Computed values

When rhombohedral MgGa2Te4 (space group R-3m, no. 166) is calculated with r2SCAN+rVV10, the field gradient Vzz (Mg) is -0.015 ×10²¹ V/m², the field gradient's asymmetry (Mg) is 0.00, the quadrupole coupling size (Mg) is 0.073 MHz, the highest NQR line (Mg) is 0.022 MHz, the field gradient Vzz (Ga) is -5.28 ×10²¹ V/m² and the field gradient's asymmetry (Ga) is 0.00. We ran r2SCAN+rVV10 on monoclinic NaUS3 (space group P2_1/m, no. 11) and found that its mean electron effective mass is 37.00 m_e.